We ran PET-MAD-S 1.6 (machine-learned potential) on CdSnZn2Te4 (I-4) and found that its volume is 34.0 Å³/atom.

We ran BLYP on GaIr2Mn2Ti2Si (C222, orthorhombic) (magnetic ordering: UUD) (remark: doubtful: it includes the strain energy of another functional's geometry) and found that its energy relative to the parallel start is 7.751 meV per Mn atom.

We ran hybrid DFT (HSE06) on Co3CuHf2 (P63/mmc, hexagonal) and found that its calculated band gap is 0.00 eV.

We ran DFT-PBEsol on Pd4Co2FeMn (Pmm2, orthorhombic) and found that its density of states within about 0.2 eV of the Fermi level is 0.779 states/eV per atom, its spin polarisation near the Fermi level is -44.89 % and its largest spin moment on one atom is 3.719 μB.

When PtLa4O8 (Cmmm, orthorhombic) is calculated with r2SCAN+rVV10 (remark: doubtful), the hole mass (harmonic mean over directions) is 8.423 m_e.

We ran hybrid DFT (HSE06) on magnesium sesquicarbide (Pnnm, orthorhombic) (at 6 GPa) and found that its mean electron mass is 0.43 m_e.

We ran DFT (r2SCAN) on copper germanide (Pm-3m, cubic) and found that its density of states within about 0.2 eV of the Fermi level is 0.296 states/eV per atom and its mean Fermi velocity is 10.35 10⁵ m/s.

We ran PET-MAD-S 1.6+D3(BJ) (machine-learned potential) on PN2F5 (Immm) and found that its energy of formation is -2.03 eV/atom.